Simulation summary

When a neutral O vacancy (site 4 of 4) in Sr3NbTi2O9 (Cmmm) (30-atom cell) is calculated with r²SCAN, the average outward movement of the atoms coordinating the defect site is -0.100 Å and the maximum atomic displacement in the host lattice is 0.137 Å.
When neutral gold on the indium site in Au-Cu-In compound Au4Cu3In (C2/m) (simulation box of 32 atoms) is calculated with r²SCAN, the average outward movement of the atoms coordinating the defect site is -0.018 Å and the maximum atomic displacement in the host lattice is 0.057 Å.